* C10H10BrF6N2P [No. 14]: HSE06 hybrid DFT theoretical band gap 4.9 eV
* Hg2AsBr [Pmma]: r2SCAN+rVV10 theoretical band gap 0.6 eV
* HfTiAs2Te2 [No. 44]: HSE06 hybrid DFT theoretical band gap 0.0 eV
* antiperovskite Mn3InN [No. 221]: r2SCAN meta-GGA theoretical band gap 0.0 eV
* La2SnO5 [No. 55]: r2SCAN meta-GGA theoretical band gap 2.8 eV
* RhPd6Au [P4/mmm]: HSE06 hybrid DFT theoretical band gap 0.0 eV
* Pb5ZrTi4O15 [Cmm2]: GW (G₀W₀@r2SCAN) theoretical band gap 3.6 eV
* M′-samarium tantalate: HSE06 hybrid DFT (remark: 4f levels left out) theoretical band gap 5.6 eV; vs experiment: SmTaO4 (C2/c): optical gap = 3.68 eV (diffuse reflectance)
* Ba2BN2Br [No. 166]: r2SCAN+rVV10 theoretical band gap 2.6 eV
* Ca2MgH6 [No. 164]: HSE06 hybrid DFT theoretical band gap 2.9 eV
* C14H28N2O8 [P-1]: HSE06 hybrid DFT theoretical band gap 6.5 eV
* CaLa2Ta2N6 [I4/mmm]: HSE06 hybrid DFT theoretical band gap 0.8 eV